H_O (one H on an O site) in amorphous In-W-Zn oxide with In:W:Zn = 3:1:2 by DD-PBE0 (remark: a learned potential made the glass; not checked against measurements; single trapped electrons weren't searched, and may be lower in hybrids; at some sites another trap is over 1 eV lower) => standard deviation of the (+1/-1) charge transition level over sites 0.31 eV, standard deviation over sites of the transition level ε(+1/-1), including any exothermic hop at each charge 0.33 eV
H at an interstitial site in amorphous Sn-Zn oxide (Sn:Zn = 1:1 at. ratio) by HSE06 (relaxed in HSE06) (remark: a learned potential made the glass; not checked against measurements; the RPA puts such levels lower in energy; some of its traps are shallow in r2SCAN, and may ionise in a larger cell) => standard deviation of the (+1/-1) charge transition level over sites 0.26 eV, standard deviation over sites of the transition level ε(+1/-1), including any exothermic hop at each charge 0.25 eV
H at an interstitial site in amorphous Sn-Zn oxide (Sn:Zn = 2:1 at. ratio) by HISS (remark: a learned potential made the glass; not checked against measurements; some of its traps are shallow in r2SCAN, and may ionise in a larger cell) => standard deviation of the (+1/-1) charge transition level over sites 0.39 eV, standard deviation over sites of the transition level ε(+1/-1), including any exothermic hop at each charge 0.35 eV
H at an interstitial site in amorphous In-Sn oxide (In:Sn = 9:1 at. ratio) by DD-PBE0 (remark: a learned potential made the glass; not checked against measurements; some of its traps are shallow in r2SCAN, and may ionise in a larger cell) => standard deviation of the (+1/-1) charge transition level over sites 0.28 eV, standard deviation over sites of the transition level ε(+1/-1), including any exothermic hop at each charge 0.28 eV